Calculated properties

Within PBE+D3, a (001)-oriented slab of CdO (about 12 Å thick, with Zn for the outermost Cd) (remark: doubtful) is found to have a density of states within about 0.2 eV of the Fermi level of 0.048 states/eV per atom. Within HSE06@PBE, an ultrathin sheet of In₃TeSeS (remark: doubtful) is found to have an electron affinity of 4.2 eV. Within GGA-PBE, the Fe₂Si(101̄0) surface [P3̄m1, no. 164] (6.8 Å film) is found to have a mean distance to the nearest neighbour of 2.368 Å, a distance between the film's outermost nuclei of 5.639 Å and a shortest distance between two atoms of 2.335 Å. Within PET-MAD-S 1.6 (machine-learned potential), Sn4TeSe3 [Pm-3m] (remark: doubtful: the cell and its end members may not have kept one structure) is found to have an energy of mixing from SnTe and SnSe in the Fm-3m structure of 26.77 meV/atom. Ge on the B site (Ge_B) in Zn₂BVAs₄ [I4̄, no. 82] (1 in 4) was studied in SevenNet-0 (machine-learned potential), where its substitution energy equals -0.6 eV. SnGeSi₂O₈ [P1, no. 1] was studied in SCAN (remark: doubtful), where its hole mass (harmonic mean over directions) equals 3.175 m_e. Within GGA-PBEsol, the (001) surface of LaTiGe2 [Cmcm] (10.4 Å film) is found to have a work function of 3.5 eV. Within RPBE, the SnWO₄(100) surface [Cmmm, no. 65] (10.2 Å film) is found to have a work function of 4.9 eV. Within PET-OMat-S (machine-learned potential), ordered Zr₀.₂Ti₀.₈N [I4/m, no. 87] is found to have a volume of 10 Å³ per atom. Within HSE06@PBE, Cd₄Se₂TeS [Pm, no. 6] is found to have a theoretical band gap of 0.9 eV. the TaVO₄(100) surface [Cmmm, no. 65] (13.2 Å film) was studied in DFT-LDA (remark: doubtful: it includes the strain energy of another functional's geometry), where its surface energy equals 1.3 J/m². Within GGA-PBEsol, Al substituting for Si in B20 CoSi [P213] (25% Al) is found to have a lattice constant a of 4.437 Å, a mean distance from the doped site to its 13 nearest neighbours of 2.553 Å and a change in volume per atom of 2.652 %. Fe₈SeSTe₆ [Amm2, no. 38] was studied in GGA-PBE, where its volume equals 23 Å³ per atom. Janus PtSSe [P3m1] was studied in SevenNet-0 (machine-learned potential) (remark: doubtful: it includes the strain energy of another functional's geometry), where its formation energy equals -0.3 eV per atom. Within Stillinger-Weber (force field), Zn₈Se₂Te₅S [Pm, no. 6] is found to have a shear modulus (Hill average) of 30.64 GPa, a Young's modulus (Hill average) of 81.20 GPa, a highest zone-centre vibration of the computed cell of 408.8 cm⁻¹, an energy of mixing from Zn4SeTe3 and Zn4SeS3 in the R3m structure of 13.51 meV/atom, a Poisson's ratio (Hill average) of 0.325 and a longitudinal speed of sound in a polycrystal of 4.668 km/s. the wurtzite MgTe(101̄0) surface (12.0 Å film) was studied in r²SCAN, where its ionization energy equals 6.1 eV. MoNbN₂ [Pmm2, no. 25] was studied in GGA-PBEsol, where its formation energy equals -1.0 eV per atom. Within r²SCAN, Sr on the K site (Sr_K) in ordered K₀.₄Na₀.₆Br [I4/mmm, no. 139] (1 in 10) is found to have a substitution energy of 1.0 eV. Within GGA-PBEsol, ordered In₀.₄Ga₀.₆As [R3m, no. 160] is found to have a volume of 25 Å³ per atom. A sheet of InGaSeTe [P3m1] (4 layers) was studied in DFT-LDA (remark: doubtful), where its ionization energy equals 4.7 eV. Within GGA-PBE, the Sn₂CaMg₂S₅(100) surface [I4/mmm, no. 139] (4.0 Å film) is found to have an electron affinity of 3.0 eV. O on the As site (O_As) (site 4 of 4) in AlGa₅As₆ [R3, no. 146] (1 in 12) was studied in GGA-PBEsol, where its substitution energy equals -1.2 eV. Within GGA-PBEsol, GaAl₅N₄As₂ [P31m, no. 157] is found to have a volume of 14 Å³ per atom. Within r²SCAN, Ba on the Sr site (Ba_Sr) in ordered SrIn₀.₅Al₃.₅ [C222, no. 21] (25% Ba) is found to have a theoretical gap between filled and empty levels of 0.000 eV. the N-phase NbNaO₃(112̄0) surface (11.0 Å film) was studied in PET-MAD-S 1.6 (machine-learned potential), where its surface energy equals 1.0 J/m². In4Al3P5As2 [Cm] was studied in GGA-PBEsol, where its lattice constant a equals 7.053 Å, its lattice constant b equals 4.072 Å and its lattice constant c equals 23.42 Å. Within SevenNet-0 (machine-learned potential), Zn₆Zr₃Nb₂Hf [Cmm2, no. 35] is found to have a shear modulus (Hill average) of 11.92 GPa, a Young's modulus (Hill average) of 33.95 GPa, a highest zone-centre vibration of the computed cell of 181.4 cm⁻¹, an energy of mixing from HfZrZn2 and NbZrZn2 in the P4mm structure of -0.294 meV/atom, a Poisson's ratio (Hill average) of 0.424 and a longitudinal speed of sound in a polycrystal of 3.395 km/s. Within GGA-PBE, the NbTiP₂(100) surface [Imm2, no. 44] (5.0 Å film) is found to have a density of states within about 0.2 eV of the Fermi level of 0.814 states/eV per atom. Within HSE06@PBE, ordered Si₀.₂₅Ge₀.₇₅O₂ [C2, no. 5] is found to have a theoretical widest gap near the Fermi level of 5.764 eV and a theoretical gap between filled and empty levels of 5.764 eV. Within PBE+D3(BJ), the neutral Mo vacancy (V_Mo) in MoNbS₄ [P3̄m1, no. 164] (36-atom cell) is found to have a mean outward shift of the defect site's first shell of neighbours of 0.014 Å and a largest shift of a host atom of 0.318 Å. the SnSi₅(112̄0) surface [P3m1, no. 156] (4.0 Å film, hydrogen-capped) was studied in GGA-PBEsol, where its ionization energy equals 5.1 eV. Within r²SCAN, wurtzite CdTe [P6₃mc, no. 186] is found to have a formation energy of -0.6 eV per atom. As measured, CdTe (F-43m) has a formation enthalpy of -92 kJ/mol (298 K).